4H-silicon carbide, Rh_Si center, on the 2b site with 4 C neighbours at a mean 1.89 Å by HSE06 -> distance between Rh and its nearest neighbor C in the +1 charge state 1.95 angstrom, off-center distance of the Rh dopant, charge state +1 0.02 angstrom, distance between Rh and its nearest neighbor C in the 0 charge state 1.99 angstrom, off-center distance of the Rh dopant, charge state 0 0.02 angstrom, distance between Rh and its nearest neighbor C in the -1 charge state 2.00 angstrom, off-center distance of the Rh dopant, charge state -1 0.02 angstrom